Task: estimate the DFT (r2SCAN) result for ordered Hf<sub>0.75</sub>Zr<sub>0.25</sub>Al<sub>2</sub> (space group P3m1).
Answer: states at the Fermi level per eV per atom of its element (Hf 5d) 0.63, states at the Fermi level per eV per atom of its element (Zr 4d) 0.71 and states at the Fermi level per eV per atom of its element (Al 3p) 0.047

Q: What does DFT (r2SCAN) give for Co<sub>2</sub>NbY<sub>2</sub> (space group Immm)?
A: The states at the Fermi level per eV per atom of its element (Y 4d) is 0.62, the states at the Fermi level per eV per atom of its element (Nb 4d) is 0.89 and the states at the Fermi level per eV per atom of its element (Co 3d) is 0.56.

Q: What does DFT (r2SCAN) give for In<sub>2</sub>AuCa<sub>3</sub> (space group P4/mmm)?
A: The states at the Fermi level per eV per atom of its element (Ca 3d) is 0.45, the states at the Fermi level per eV per atom of its element (Au 5d) is 0.052, the states at the Fermi level per eV per atom of its element (In 5s) is 0.048 and the states at the Fermi level per eV per atom of its element (In 5p) is 0.58.

Task: estimate the DFT (r2SCAN) result for Al<sub>4</sub>V<sub>2</sub>Ti (space group I4/mmm).
Answer: states at the Fermi level per eV per atom of its element (Ti 3d) 0.91, states at the Fermi level per eV per atom of its element (V 3d) 0.66 and states at the Fermi level per eV per atom of its element (Al 3p) 0.064

Q: What does DFT (r2SCAN) give for InRhBa<sub>4</sub> (space group C2/c)?
A: The states at the Fermi level per eV per atom of its element (Ba 5d) is 0.46, the states at the Fermi level per eV per atom of its element (Rh 4d) is 0.23, the states at the Fermi level per eV per atom of its element (In 5s) is 0.018 and the states at the Fermi level per eV per atom of its element (In 5p) is 0.46.

Task: estimate the DFT (r2SCAN) result for InZn<sub>6</sub>Mg<sub>6</sub> (space group Immm).
Answer: states at the Fermi level per eV per atom of its element (Zn 3d) 0.008, states at the Fermi level per eV per atom of its element (In 5s) 0.12 and states at the Fermi level per eV per atom of its element (In 5p) 0.40

Q: What does r²SCAN+rVV10 give for PrAuBi2 (space group P4/nmm)?
A: The states at the Fermi level per eV per atom of its element (Pr 5d) is 0.31, the states at the Fermi level per eV per atom of its element (Au 5d) is 0.053, the states at the Fermi level per eV per atom of its element (Bi 6s) is 0.028 and the states at the Fermi level per eV per atom of its element (Bi 6p) is 0.40.

Q: What does DFT (r2SCAN) give for Cu<sub>4</sub>NaS<sub>4</sub> (space group P-3m1)?
A: The states at the Fermi level per eV per atom of its element (Cu 3d) is 0.24 and the states at the Fermi level per eV per atom of its element (S 3p) is 0.28.

Task: estimate the DFT (r2SCAN) result for Sc6InSn (space group P4/mmm).
Answer: states at the Fermi level per eV per atom of its element (Sc 3d) 0.74, states at the Fermi level per eV per atom of its element (In 5s) 0.010, states at the Fermi level per eV per atom of its element (In 5p) 0.39, states at the Fermi level per eV per atom of its element (Sn 5s) 0.006 and states at the Fermi level per eV per atom of its element (Sn 5p) 0.24

Q: What does DFT (r2SCAN) give for CoSnGe (space group F-43m)?
A: The states at the Fermi level per eV per atom of its element (Co 3d) is 0.74, the states at the Fermi level per eV per atom of its element (Sn 5s) is 0.031, the states at the Fermi level per eV per atom of its element (Sn 5p) is 0.25, the states at the Fermi level per eV per atom of its element (Ge 4s) is 0.043 and the states at the Fermi level per eV per atom of its element (Ge 4p) is 0.30.

Q: What does DFT (r2SCAN) give for AuSr<sub>2</sub>Ge<sub>2</sub>Si (space group Fmmm)?
A: The states at the Fermi level per eV per atom of its element (Sr 4d) is 0.16, the states at the Fermi level per eV per atom of its element (Au 5d) is 0.026, the states at the Fermi level per eV per atom of its element (Ge 4s) is 0.001, the states at the Fermi level per eV per atom of its element (Ge 4p) is 0.13 and the states at the Fermi level per eV per atom of its element (Si 3p) is 0.11.

Task: estimate the DFT (r2SCAN) result for CaRh5Sb2 (space group Immm).
Answer: states at the Fermi level per eV per atom of its element (Ca 3d) 0.23, states at the Fermi level per eV per atom of its element (Rh 4d) 0.97, states at the Fermi level per eV per atom of its element (Sb 5s) 0.062 and states at the Fermi level per eV per atom of its element (Sb 5p) 0.26

Task: estimate the DFT (r2SCAN) result for SnNb<sub>5</sub>B<sub>2</sub> (space group I4/mcm).
Answer: states at the Fermi level per eV per atom of its element (Nb 4d) 0.57, states at the Fermi level per eV per atom of its element (Sn 5s) 0.010, states at the Fermi level per eV per atom of its element (Sn 5p) 0.048 and states at the Fermi level per eV per atom of its element (B 2p) 0.087

Task: estimate the r²SCAN+rVV10 result for AuCuSe<sub>2</sub> (space group C2/m).
Answer: states at the Fermi level per eV per atom of its element (Cu 3d) 0.098, states at the Fermi level per eV per atom of its element (Au 5d) 0.094 and states at the Fermi level per eV per atom of its element (Se 4p) 0.29

Q: What does DFT (r2SCAN) give for La2RhPt3As4 (space group P-4m2)?
A: The states at the Fermi level per eV per atom of its element (La 5d) is 0.29, the states at the Fermi level per eV per atom of its element (La 4f) is 0.057, the states at the Fermi level per eV per atom of its element (Rh 4d) is 1.03, the states at the Fermi level per eV per atom of its element (Pt 5d) is 0.24, the states at the Fermi level per eV per atom of its element (As 4s) is 0.030 and the states at the Fermi level per eV per atom of its element (As 4p) is 0.23.

Q: What does DFT (r2SCAN) give for Ti6NiSb2 (space group P-62m)?
A: The states at the Fermi level per eV per atom of its element (Ti 3d) is 0.84, the states at the Fermi level per eV per atom of its element (Ni 3d) is 0.32, the states at the Fermi level per eV per atom of its element (Sb 5s) is 0.003 and the states at the Fermi level per eV per atom of its element (Sb 5p) is 0.044.

Q: What does DFT (r2SCAN) give for NbRuPt2 (space group P4/mmm)?
A: The states at the Fermi level per eV per atom of its element (Nb 4d) is 0.31, the states at the Fermi level per eV per atom of its element (Ru 4d) is 1.02 and the states at the Fermi level per eV per atom of its element (Pt 5d) is 0.62.

Task: estimate the DFT (r2SCAN) result for Cu<sub>2</sub>Pt<sub>3</sub>Cr (space group Cmmm).
Answer: states at the Fermi level per eV per atom of its element (Cr 3d) 1.02, states at the Fermi level per eV per atom of its element (Pt 5d) 0.56 and states at the Fermi level per eV per atom of its element (Cu 3d) 0.25

Q: What does DFT (r2SCAN) give for SnRu<sub>2</sub>Y<sub>3</sub> (space group P4/mmm)?
A: The states at the Fermi level per eV per atom of its element (Y 4d) is 0.27, the states at the Fermi level per eV per atom of its element (Ru 4d) is 0.46, the states at the Fermi level per eV per atom of its element (Sn 5s) is 0.050 and the states at the Fermi level per eV per atom of its element (Sn 5p) is 0.24.

Task: estimate the DFT (r2SCAN) result for BaNi3Ag2 (space group P6/mmm).
Answer: states at the Fermi level per eV per atom of its element (Ba 5d) 0.14, states at the Fermi level per eV per atom of its element (Ni 3d) 1.40 and states at the Fermi level per eV per atom of its element (Ag 4d) 0.099

Task: estimate the DFT (r2SCAN) result for Nb<sub>5</sub>Ta (space group Cmmm).
Answer: states at the Fermi level per eV per atom of its element (Ta 5d) 1.20 and states at the Fermi level per eV per atom of its element (Nb 4d) 1.21

Q: What does DFT (r2SCAN) give for SnNi<sub>2</sub>Y (space group Fm-3m)?
A: The states at the Fermi level per eV per atom of its element (Y 4d) is 0.52, the states at the Fermi level per eV per atom of its element (Ni 3d) is 0.82, the states at the Fermi level per eV per atom of its element (Sn 5s) is 0.027 and the states at the Fermi level per eV per atom of its element (Sn 5p) is 0.43.

Q: What does DFT (r2SCAN) give for GaIrV<sub>4</sub>C<sub>2</sub> (space group P-6m2)?
A: The states at the Fermi level per eV per atom of its element (V 3d) is 0.81, the states at the Fermi level per eV per atom of its element (Ir 5d) is 0.54, the states at the Fermi level per eV per atom of its element (Ga 4s) is 0.002, the states at the Fermi level per eV per atom of its element (Ga 4p) is 0.11 and the states at the Fermi level per eV per atom of its element (C 2p) is 0.028.

Task: estimate the r²SCAN+rVV10 result for ordered SnTe<sub>0.5</sub>Se<sub>0.25</sub>S<sub>0.25</sub> (space group P2/m).
Answer: states at the Fermi level per eV per atom of its element (Sn 5s) 0.001, states at the Fermi level per eV per atom of its element (Sn 5p) 0.005, states at the Fermi level per eV per atom of its element (Te 5s) 0.001, states at the Fermi level per eV per atom of its element (Te 5p) 0.001, states at the Fermi level per eV per atom of its element (Se 4p) 0.001 and states at the Fermi level per eV per atom of its element (S 3p) 0.001

Q: What does DFT (r2SCAN) give for Pt<sub>2</sub>Fe (space group Cmcm)?
A: The states at the Fermi level per eV per atom of its element (Fe 3d) is 0.95 and the states at the Fermi level per eV per atom of its element (Pt 5d) is 0.37.

Task: estimate the r²SCAN+rVV10 result for Y4GeSb2Te (space group P2/m).
Answer: states at the Fermi level per eV per atom of its element (Te 5p) 0.036

Q: What does DFT (r2SCAN) give for TlCu<sub>2</sub>Gd<sub>2</sub> (space group Cmmm)?
A: The states at the Fermi level per eV per atom of its element (Gd 5d) is 0.98, the states at the Fermi level per eV per atom of its element (Gd 4f) is 0.046, the states at the Fermi level per eV per atom of its element (Cu 3d) is 0.10, the states at the Fermi level per eV per atom of its element (Tl 6s) is 0.036 and the states at the Fermi level per eV per atom of its element (Tl 6p) is 0.59.

Task: estimate the DFT (r2SCAN) result for HfZr2Cu4Si4 (space group Immm).
Answer: states at the Fermi level per eV per atom of its element (Hf 5d) 1.04, states at the Fermi level per eV per atom of its element (Zr 4d) 1.09, states at the Fermi level per eV per atom of its element (Cu 3d) 0.10 and states at the Fermi level per eV per atom of its element (Si 3p) 0.13

Task: estimate the DFT (r2SCAN) result for Al<sub>3</sub>Au<sub>2</sub>Sr<sub>3</sub> (space group Cmcm).
Answer: states at the Fermi level per eV per atom of its element (Sr 4d) 0.60, states at the Fermi level per eV per atom of its element (Au 5d) 0.092 and states at the Fermi level per eV per atom of its element (Al 3p) 0.73

Task: estimate the r²SCAN+rVV10 result for MnAg<sub>4</sub>Te<sub>4</sub> (space group I-42m).
Answer: states at the Fermi level per eV per atom of its element (Ag 4d) 0.20, states at the Fermi level per eV per atom of its element (Mn 3d) 0.32, states at the Fermi level per eV per atom of its element (Te 5s) 0.009 and states at the Fermi level per eV per atom of its element (Te 5p) 0.85

Q: What does DFT (r2SCAN) give for half-Heusler IrHfAs?
A: The states at the Fermi level per eV per atom of its element (Hf 5d) is 0.012, the states at the Fermi level per eV per atom of its element (Ir 5d) is 0.001, the states at the Fermi level per eV per atom of its element (As 4s) is 0.00 and the states at the Fermi level per eV per atom of its element (As 4p) is 0.002.

Task: estimate the DFT (r2SCAN) result for LaIr2B2 (space group Fddd).
Answer: states at the Fermi level per eV per atom of its element (La 5d) 0.79, states at the Fermi level per eV per atom of its element (La 4f) 0.084, states at the Fermi level per eV per atom of its element (Ir 5d) 0.30 and states at the Fermi level per eV per atom of its element (B 2p) 0.18